Calculated properties

According to HSE06-D3(BJ)//r²SCAN+rVV10, the reaction O-H* + MoOCl4 → O-MoOCl3* + HCl at a full inhibitor layer of acetic acid (bound by AcOH + OH* → C2H3O2* + H2O; 3.4 per nm²) on amorphous SiO2 surface with an OH density of 4.1 nm⁻² (supercell area of 1.45 nm²) (remark: not checked against measurements; an unconfirmed saddle; one patch of a glass that a learned potential made; the slab has a lower form) has a transition-state energy relative to the separated reactants of 1.62 eV, a transition-state energy relative to the adsorbed state of 2.66 eV and a ΔE‡ shift of the TS level by the inhibitor (inhibited − uninhibited, best site on each) of 2.03 eV.
At the HSE06 on r²SCAN geometries level, an In atom (bonded to 5 O; 3.15 Å from the defect) at interstitial H (charge +1; as a hydroxyl; nearest metals Ga at 2.5 Å, In at 2.7 Å, In at 2.8 Å, Ga at 3.1 Å and In at 3.1 Å) in amorphous InGaZnO4 (remark: such values missed their lab check, which had only other elements; a learned potential made the glass; the sign means little, as η is near 1) shows a ¹¹⁵In quadrupole coupling C_Q (eQV_zz/h) of 257 MHz.
At the HSE06 on r²SCAN geometries level, an In atom (neighbours O at 2.12, 2.15, 2.20, 2.21 and 2.30 Å; nearest metal In at 3.16 Å; 3.34 Å from the defect) at an O vacancy (charge +2; the missing O was bonded to 3 In; nearest metals In at 2.0 Å, In at 2.3 Å, In at 2.7 Å, In at 3.2 Å and In at 3.3 Å) in amorphous In-Zn oxide (In:Zn = 5:1) (remark: such values missed their lab check, which had only other elements; a learned potential made the glass) shows a ¹¹⁵In quadrupole coupling C_Q (eQV_zz/h) of -245 MHz and an EFG asymmetry parameter η of 0.63.
At the r2SCAN meta-GGA level, a freestanding NW (wire axis ∥ [100], D = 0.64 nm) of NiSi (Pnma) (14 atoms per unit cell, composition Ni7Si7) shows a fractional coordination loss 1 − ⟨Z⟩/Z_bulk of the ideal cut (neighbors within 2.72 Å) of 33 % and a proportion of under-coordinated atoms in the unrelaxed, as-cut geometry of 93 %.
According to r2SCAN meta-GGA, vacancy-mediated indium diffusion on the aluminum sublattice in Al (path: the lowest for long-range travel) has an Em of 0.86 eV.
At the r²SCAN+rVV10 level, a vacuum-separated HfO2 (101) slab containing 3 cation planes and constructed from the nonpolar orthorhombic structure (space group Pbcn) (indexed with a = 4.9 Å, b = 5.7 Å, c = 5.2 Å, no adsorbates) (remark: not checked against measurements; the film left that phase as it relaxed, and what it became depends on the search) shows an effective coordination number in cation layer 1 from the surface, averaged over both faces of 4.8 and an effective coordination number in cation layer 2 from the surface, averaged over both faces of 5.5.
At the harmonic transition-state theory on optB88-vdW//rev-vdW-DF2 level, the reaction SiClCH3* → CH3* + SiCl* on Cu(111) (remark: the same calculation in rev-vdW-DF2 missed its lab check on barriers) shows a log₁₀ of the forward rate constant kf (s⁻¹) at 200 °C of -1.0, a log₁₀ of the forward rate constant kf (s⁻¹) at 300 °C of 1.3, a log₁₀ of the forward rate constant kf (s⁻¹) at 400 °C of 3.0 and a log10 kb (s⁻¹ per site, unit coverages) at 300 °C of 9.4.
According to rev-vdW-DF2//r²SCAN+rVV10, tetrakis(dimethylamido)hafnium adsorbed on a full inhibitor layer of benzotriazole (bound by benzotriazole → C6H5N3*; 2.0 per nm²) on bare (110) face of tungsten (supercell area of 1.48 nm²) (remark: not checked against measurements) has a molecular adsorption energy (negative if bound) of -0.94 eV.
According to r²SCAN+rVV10, the reaction OH* → O* + H* (decomposition of an adsorbed fragment; the group's H moves to a surface Si atom that is two bonds from its site, and its O atom bonds to a surface Si atom that is bonded to its site) at the two atoms of one dimer (Si-OH and Si-H) on otherwise clean silicon (001)-(2×1) surface (surface supercell of 2.36 nm²) (remark: its electronic state is in doubt) has a zero point energy correction to the activation barrier from the path's start of -0.15 eV.
At the DFT-LDA level, Gd-substituted AlN in the rocksalt structure (Gd cation-site fraction 4.17%) (zero stress, one Al46Gd2N48 special quasirandom structure (SQS)) (remark: the same calculation in r2SCAN+rVV10 missed its lab check) shows an energy above the wurtzite phase of 248.0 meV per formula unit.
At the RPBE on r²SCAN geometries level, Ru migration by the vacancy mechanism in ZrC (Fm-3m) (on Zr's site, paired with a vacancy of Zr) (remark: not checked against measurements; a lower resting form isn't counted; a lower path may be missing; activation energies built on it missed their lab check) shows a barrier to long-range 3D migration of 3.64 eV and a highest transition-state energy among the impurity hops, referenced to the ground-state impurity–vacancy complex of 3.60 eV.
According to HSE06 hybrid DFT, an adatom of Bi on free-standing monolayer 1T-SnS2 (remark: a shallow level, mostly set by the cell's size; depends on the cell's size; such values missed their lab check) has a (0/+1) donor level above the valence band of 2.05 eV, a (0/+1) donor level below the conduction band of 0.47 eV and a defect level ε(+1/0) with respect to the vacuum level of -5.39 eV.
According to RPBE, PH3/Ir(111), clean surface (adsorbed as the whole molecule, 0.98 per square nanometre) (remark: the same calculation in r2SCAN+rVV10 missed its lab check; at best metastable, as a reacted form is lower in r2SCAN+rVV10) has an adsorption energy, defined as E(adsorbate/surface) − E(surface) − E(free adsorbate) of -1.28 eV.
According to r²SCAN+rVV10, Ru(0001)-supported Fe6 cluster (putative global minimum, unreacted with the surface) (remark: this method missed its lab check; a larger cell may hold a lower, longer shape; its magnetic state differs between methods) has a reaction energy for dissociation into adsorbed fragments of 4 and 2 atoms of 0.52 eV.
According to PBE0-D3(BJ)//ωB97X-D3(BJ), the dissociative attachment process e + NiF2 → F + NiF⁻ in the gas phase (remark: not checked against measurements; a ground state's spin is unsure) has a thermodynamic energy threshold E_thr at 0 K of 3.57 eV.
According to DD-r²SCAN, iron at an interstitial site (Fe_i) in beta-Si3N4 (P63/m) (spin state with total moment 2 μB for defect charge 0 and 3 μB for defect charge -1, metastable form of the defect at charge -1) (remark: such values missed their lab check) has an emission FWHM at 0 K for hole capture in charge state -1 of 0.63 eV.